We ran r²SCAN on CsAuBr6 [R-3] and found that its E_form is -0.7 eV/atom.